Computed values

According to r²SCAN+U+rVV10, CrOBr in Pmmn has a shear modulus of 33 GPa and a Young modulus of 82 GPa.
At the r²SCAN+rVV10 level, cubic Sb₄SiSe₈ in F4̄3m, #216 shows a shear modulus of 6 GPa and a Young modulus of 18 GPa.
According to r²SCAN+U, LuVO₃ perovskite has a shear modulus of 95 GPa and a Young modulus of 248 GPa.
According to r²SCAN, monoclinic Y₄Ge₅Si₂ in P2/m, #10 has a shear modulus of 47 GPa and a Young modulus of 119 GPa.
According to PBEsol, cubic Zr₇Pd₁₆Ga₈Po in Fm3̄m, #225 has a shear modulus of 4 GPa and a Young modulus of 12 GPa.
At the r²SCAN+U level, orthorhombic La₃Cu₂₈ZrO₄₈ in Fmm2, #42 shows a shear modulus of 95 GPa and a Young modulus of 246 GPa.
According to r²SCAN, AgZnGaSe3 in I-42d has a shear modulus of 22 GPa and a Young modulus of 58 GPa.
At the r²SCAN level, tetragonal Al₂SeS₂ in I4₁md, #109 shows a shear modulus of 23 GPa and a Young modulus of 55 GPa.